Computed values

Formula  Case  Functional  Harmonic frequency calculated in the 64-atom host supercell with one k-point [1/cm]
Si  N_i–O_i complex, charge +1, Cs symmetry, local vibrational mode: the highest of 6  PBEsol at r2SCAN's lattice  987